crystal & symmetry & theory & bulk modulus B$_{0}$ [GPa] \\
\hline
Ge$_{7}$Pb$_{3}$Si$_{4}$ & R3m & PET-MAD-S 1.6 (machine-learned potential) & 58 \\
AgLiSe$_{4}$SiZn & I$\bar{4}$ & PET-MAD-S 1.6+D3(BJ) (machine-learned potential) & 50 \\